| Crystal | Symmetry | System | Theory | Result |
|---|---|---|---|---|
| Au2Sn | I4/mmm | (101) surface, 13.6 Å film | HSE | work function 4.36 eV |
| zinc-blende BePo | F4̄3m, No. 216 | - | HSE | longitudinal acoustic velocity (polycrystalline average) 3.704 km/s; aggregate shear-wave velocity VS 2.216 km/s; Debye temperature from elastic wave velocities 250.1 K |